Simulation summary

SiTe3 [P4/mmm]
functional: MACE-MPA-0 (machine-learned potential)
incompressibility: 37 GPa

Ag1 Al3 Ti2 [#194]
functional: PET-OMat-S (machine-learned potential)
incompressibility: 113 GPa

Cu1 Pd5 [#189]
functional: DFT (r2SCAN)
incompressibility: 178 GPa

Na2LuScTe4 [P2/m]
functional: PET-OMat-S (machine-learned potential)
incompressibility: 31 GPa